First-principles data

- Rb<sub>3</sub>VO<sub>3</sub>Se in P2<sub>1</sub>/m: r2SCAN meta-GGA electron density of states mass 6.4 m_e, effective density of conduction states at 300 K 4.1e+20 per cm³, distance to the next conduction band 0.00 eV, hole mass 12 m_e, hole density of states mass 10 m_e, effective density of valence states at 300 K 8.2e+20 per cm³
- WPt5Cu2 in I4/mmm: r2SCAN meta-GGA states at the Fermi level 0.93 per eV per atom